indium gold oxide InAuO (space group No. 111), at p = 6 GPa; PBE+D4; density of states within about 0.4 eV of the Fermi level: 0.218 states/eV per atom
zirconium tungsten vanadium oxide Zr2WVO8 (space group No. 65); GGA-PBEsol; density of states within about 0.4 eV of the Fermi level: 0.490 states/eV per atom; spin polarisation near the Fermi level: 60.31 %; largest spin moment on one atom: 1.682 μB